Simulation summary

## Zr2TiFe3 (R-3m)
DFT-PBEsol results
magnetic moment per atom: 0.46 μ_B/atom